Calculations on the band of the Hf-O stretch of OH bonded to Hf (one mode per cell) at the reacting site after the step (O)2HfCl2* + H2O → (O)2HfCl(OH)* + HCl (earlier: HfCl4 binds at O-H and loses Cl as HCl, then the grafted group loses Cl as HCl to another O-H) on amorphous SiO2 with 4.1 OH per nm² (1.5 nm² cell) with r2SCAN+rVV10 (remark: one small patch, and a learned potential made the glass; the product may have lower forms; less sure, as it couples to atoms that were held) yield a share of the named motion in the band of 79 %.